Al$_3$AsInP$_2$Sb (Cm), -1% equibiaxial strain in (100)
functional: MN12-SX
theoretical E$_{gap}$: 1.46 eV

LaY2RhPd2Al3 (Amm2), +3% uniaxial strain along [001]
functional: HSE06
theoretical E$_{gap}$: 0.00 eV

As$_2$MnMo (Pmn2$_1$), parallel magnetic moments
functional: LDA
largest atomic spin magnetic moment: 2.328 Bohr magnetons

Ba$_3$Br$_2$Si (Immm)
functional: r²SCAN
density ρ: 4.210 g/cm^3
mean nearest-neighbour (NN) spacing: 3.304 angstrom
unit-cell parameter a: 4.856 angstrom
cell length b: 6.702 angstrom
lattice parameter c: 14.54 angstrom
⟨d$_{NN}$⟩ (Br site, 6-fold coordination): 3.473 angstrom

AuCs$_3$K$_2$P$_2$ (R$\bar{3}$m)
functional: r²SCAN
E$_{form}$: -0.47 eV per atom

B2 SrTe
functional: PBEsol
electron effective mass m*: 0.36 m0

C$_3$GeSi$_7$Sn (Cm), -4.5% equibiaxial strain in (001)
functional: r²SCAN
atomic volume: 14.8 Å3/atom

NbRu$_2$Ti$_2$V$_2$Zr (P$\bar{4}$m2)
functional: HSE06
E$_{form}$: -0.51 eV per atom